We ran MS2 on potassium trihydrogen selenite (Pbcn) and found that its computed smallest valence-to-conduction band separation at the same k-point is 5.11 eV. Experiment gives it an optical gap of 4.9 eV (single crystal, 298 K, approximate value, optical absorption edge).